Simulation summary

Formula; Case; Functional; Expectation value of S² at a separation of 1.5 Å; Expectation value of S² at a separation of 1.6 Å; Expectation value of S² at a separation of 1.8 Å; Expectation value of S² at a separation of 2 Å; Expectation value of S² at a separation of 2.2 Å
an isolated pair of neutral La and Re atoms; lowest electronic state found, spin-unrestricted; scalar-relativistic r2SCAN; 0.00; 0.00; 2.01; 2.03; 2.16